Computed values

According to r2SCAN on r2SCAN+rVV10 geometries, a surface O atom (bonded to 3 Ir; level with the surface's top heavy atom; one of 4 alike) of 0.25 ML O(fcc)/Ir(111)-(2×2) has a net Bader charge of the oxygen atom in the ground state of -0.79 e and a Bader charge on core-ionised O, counting the hole's positive charge of -0.62 e. At the r2SCAN meta-GGA level, substitutional O solute on the N site at the (0001) growth fault (I1) in InN [P6₃mc] (charge +1) shows a Bader charge of O at the site nearest the fault plane of -1.30 e, a dNN(O), site closest to fault plane of 2.233 Å, a Q_Bader(O), far from the fault of -1.31 e and a shortest interatomic distance to O at a site far from the fault of 2.232 Å. According to r2SCAN on r2SCAN+rVV10 geometries, a surface O atom (bonded to H and Si, and to Hf of the adsorbate; 0.4 Å below the adsorbate-free surface's top heavy atom) beside intact adsorbed HfF4 on amorphous SiO₂ surface with OH at an areal density of 4.1 nm⁻² (coverage 0.69 per nm²) (remark: one small patch, and a learned potential made the glass; the surface is metastable, as it has a lower form) has a net Bader charge of the oxygen atom in the ground state of -1.47 e and a Bader charge on core-ionised O, counting the hole's positive charge of -0.88 e. According to r2SCAN on r2SCAN+rVV10 geometries, an O atom (bonded to H and C) of intact adsorbed EtCOOH on bare Cu(111) slab (coverage 1.14 per nm²) has a net Bader charge of the oxygen atom in the ground state of -1.22 e, a Bader charge on core-ionised O, counting the hole's positive charge of -0.80 e and a ΔN_Bader of the adsorbate (core-hole state minus ground state, overestimates charge transfer) of 0.60. At the r2SCAN on r2SCAN+rVV10 geometries level, a surface O atom (bonded to H and Al, and to Ga of the adsorbate; 0.6 Å below the adsorbate-free surface's top heavy atom) beside intact adsorbed GaEt3 on amorphous Al₂O₃ surface with OH at an areal density of 7.2 nm⁻² (coverage 0.90 per nm²) (remark: one small patch, and a learned potential made the glass; the surface is metastable, as it has a lower form) shows a net Bader charge of the oxygen atom in the ground state of -1.40 e and a Bader charge on core-ionised O, counting the hole's positive charge of -1.02 e. At the r2SCAN on r2SCAN+rVV10 geometries level, an O atom (in C4H8O; bonded to C, and to Si of the surface) of reacted butanal (inserted into a surface Si-Si bond) on Si(100)-(2×1), with one OH and one H on each dimer, and every OH on the same side of the row (coverage 0.85 per nm²) (remark: other products may be lower) shows a net Bader charge of the oxygen atom in the ground state of -1.40 e, a Bader charge on core-ionised O, counting the hole's positive charge of -0.82 e and a ΔN_Bader of the adsorbate (core-hole state minus ground state, overestimates charge transfer) of 0.30. At the r2SCAN on r2SCAN+rVV10 geometries level, a surface O atom (bonded to 3 Hf, and to Hf of the adsorbate; 1.1 Å below the adsorbate-free surface's top heavy atom) beside the adsorbed product of the step O-HfI3* + H2O → O-HfI2(OH)* + HI (earlier: HfI4 binds at O-H and loses I as HI) on hydroxyl-covered monoclinic HfO₂(-111) with OH densities of 2.3 nm⁻² (terminal) and 2.3 nm⁻² (bridging) (coverage 0.76 per nm²) (remark: the product may have lower forms) shows a net Bader charge of the oxygen atom in the ground state of -1.33 e and a Bader charge on core-ionised O, counting the hole's positive charge of -0.83 e. According to r2SCAN meta-GGA, Ge on Si's site next to O on C's site in 4H-SiC [P63mc] (4H polytype, charge 0, on the Si site with 4 C at 1.89 to 1.90 Å and the C site with 4 Si at 1.89 Å, atom: O with 2 Si at 1.68 Å, part of the defect) has a net Bader charge on O in the ground state of -1.67 e. According to r2SCAN on r2SCAN+rVV10 geometries, an O atom (bonded to N, and to Ru of the surface) of intact adsorbed Co(CO)3(NO) on bare RuAl(110) (coverage 1.00 per nm²) (remark: at best metastable, as a reacted form is lower) has a net Bader charge of the oxygen atom in the ground state of -0.51 e, a Bader charge on core-ionised O, counting the hole's positive charge of -0.43 e and a ΔN_Bader of the adsorbate (core-hole state minus ground state, overestimates charge transfer) of 0.89. At the r2SCAN meta-GGA level, the (Zn(Ga) + Sn(In)) complex in GaInO₄Zn [P2/m] (Ga and Zn ordered in rows, charge 0, on the In site with 6 O at 2.17 to 2.23 Å, atom: O with 1 Zn at 2.07 Å, 1 Sn at 2.09 Å and 2 In at 2.21 Å, 2.1 Å from the defect) shows a net Bader charge on O in the ground state of -1.29 e and a Δq_Bader(O) relative to the pristine bulk of 0.01 e. At the r2SCAN meta-GGA level, the (V(O) + Al(Hf)) complex in HfO₄Zr [Pc] (polar orthorhombic phase, Hf and Zr in alternate (001) planes, charge +1, on the O site with 2 Hf at 2.04 to 2.13 Å and 1 Zr at 2.17 Å, atom: O with 1 Al at 1.90 Å, 1 Hf at 2.10 Å and 1 Zr at 2.23 Å, 1.9 Å from the defect) shows a net Bader charge on O in the ground state of -1.45 e and a Δq_Bader(O) relative to the pristine bulk of -0.13 e. According to r2SCAN meta-GGA, the point defect F(O) in HfO₄Si [I4₁/amd] (charge +1) has an O Bader charge (mean of 2 atoms, 2.9 Å from defect centre) of -1.48 e, an O Bader charge (mean of 2 atoms, 3.1 Å from defect centre) of -1.48 e, a Bader atomic charge at a single Si site (distance to defect centre: 3.2 Å) of 3.19 e, a Bader atomic charge at a single O site (distance to defect centre: 3.3 Å) of -1.48 e, a Bader atomic charge at a single O site (distance to defect centre: 4.2 Å) of -1.46 e and a Bader atomic charge at a single O site (distance to defect centre: 4.3 Å) of -1.47 e. At the r2SCAN on r2SCAN+rVV10 geometries level, a surface O atom (bonded to 3 Ru, and to Ti of the adsorbate; 0.3 Å above the adsorbate-free surface's top heavy atom; one of 2 alike) beside the adsorbed product of the step Ti(NMe2)4 → Ti(NMe2)3* + NMe2* on Ru(0001) with one hcp-bound O atom per four top-layer Ru atoms (2×2 periodicity) (coverage 0.99 per nm²) (remark: the product may have lower forms) shows a net Bader charge of the oxygen atom in the ground state of -1.05 e, a Bader charge on core-ionised O, counting the hole's positive charge of -0.74 e and a highest minus lowest initial-state O 1s core-level shift (CLS) among like atoms of 0.11 eV. According to r2SCAN on r2SCAN+rVV10 geometries, an O atom (bonded to H, and to Si and Co of the surface) of intact adsorbed OH on bare CoSi2(111), ending in a Si-Co-Si trilayer (coverage 0.91 per nm²) has a net Bader charge of the oxygen atom in the ground state of -1.40 e, a Bader charge on core-ionised O, counting the hole's positive charge of -0.92 e and a ΔN_Bader of the adsorbate (core-hole state minus ground state, overestimates charge transfer) of 0.38. According to r2SCAN meta-GGA, an extra O atom in amorphous Ti35Al15N50 (in one cell, at the most stable site, with nearby atoms Al 1.81, Ti 1.96, Ti 2.22, Ti 2.31 Å away) (remark: a learned potential made the glass) has a q_Bader(O) of -1.44 e, an approximate partial volume of O of 4.8 Å³, a change in the cell's magnetic moment on adding O of -1.63 μB and a Δr_max over all host atoms (found for Ti) of 0.31 Å. At the r2SCAN meta-GGA level, O substituting for As at the (110) antiphase boundary in AsIn [F-43m] (after sliding sideways from the ideal structure, charge +1) (remark: the charge may not stay on the guest) shows a Bader charge of O at the site nearest the fault plane of -1.25 e, a dNN(O), site closest to fault plane of 2.123 Å, a Q_Bader(O), far from the fault of -1.25 e and a shortest interatomic distance to O at a site far from the fault of 2.335 Å. According to r2SCAN on r2SCAN+rVV10 geometries, an O atom (bonded to C, and to Ti of the surface) of intact adsorbed CF3COOH on clean TiN(100) slab (coverage 0.86 per nm²) (remark: at best metastable, as a reacted form is lower) has a net Bader charge of the oxygen atom in the ground state of -1.23 e, a Bader charge on core-ionised O, counting the hole's positive charge of -0.74 e and a ΔN_Bader of the adsorbate (core-hole state minus ground state, overestimates charge transfer) of 0.53. At the r2SCAN on r2SCAN+rVV10 geometries level, an O atom (in OH; bonded to H, and to Si of the surface; donating an H bond to N) of reacted H2O (split into OH (on Si) and H (on N)) on clean (0001) surface of β-Si₃N₄ (coverage 0.67 per nm²) (remark: the surface is metastable, as it has a lower form; other products may be lower) shows a net Bader charge of the oxygen atom in the ground state of -1.49 e, a Bader charge on core-ionised O, counting the hole's positive charge of -0.86 e and a ΔN_Bader of the adsorbate (core-hole state minus ground state, overestimates charge transfer) of 0.25. At the r2SCAN meta-GGA level, O migration by the interstitial mechanism in RhAl [Pm-3m] (at the highest saddle for diffusion in three dimensions, O next to 3 Al and 2 Rh) shows an O Bader charge of -1.55 e and a QTAIM atomic basin volume of O of 9.6 Å³. According to r2SCAN on r2SCAN+rVV10 geometries, an O atom (in C2F3O2; bonded to C, and to 3 Mo of the surface) of reacted CF3COOH (split into C2F3O2 (on Mo) and H (on Mo)) on Mo(110)-(2×1) with 0.5 ML of O in threefold hollow sites (coverage 0.89 per nm²) (remark: other products may be lower) has a net Bader charge of the oxygen atom in the ground state of -1.22 e, a Bader charge on core-ionised O, counting the hole's positive charge of -0.76 e and a ΔN_Bader of the adsorbate (core-hole state minus ground state, overestimates charge transfer) of 0.44. According to r2SCAN meta-GGA, the point defect Au(Ga) in β-Ga₂O₃ (charge +2, on the Ga site with 6 O at 1.94 to 2.07 Å, atom: O with 2 Ga at 1.89 to 2.01 Å and 1 Au at 2.00 Å, 2.0 Å from the defect) has a net Bader charge on O in the ground state of -1.04 e and a Δq_Bader(O) relative to the pristine bulk of 0.26 e. At the r2SCAN meta-GGA level, Zr on In's site next to interstitial O in bixbyite In2O3 [Ia-3] (charge +1, on the In site with 6 O at 2.13 to 2.23 Å) shows a Bader atomic charge at a single O site (distance to defect centre: 4.0 Å) of -1.29 e and a Bader atomic charge at a single O site (distance to defect centre: 5.2 Å) of -1.27 e. According to r2SCAN meta-GGA, the V_Al–O complex in AlMo₃ [Pm-3n] (O next to 4 Mo) has an O Bader charge of -1.14 e and a QTAIM atomic basin volume of O of 9.5 Å³. According to r2SCAN meta-GGA, the (Si(Zr) + C(O)) complex in monoclinic O₂Zr [P2₁/c] (charge -2, on the O site with 4 Zr at 2.15 to 2.27 Å) has a Bader atomic charge at a single O site (distance to defect centre: 3.7 Å) of -1.30 e, a Bader atomic charge at a single Zr site (distance to defect centre: 3.9 Å) of 2.65 e, a Bader atomic charge at a single O site (distance to defect centre: 3.9 Å) of -1.31 e and a Bader atomic charge at a single O site (distance to defect centre: 5.0 Å) of -1.30 e.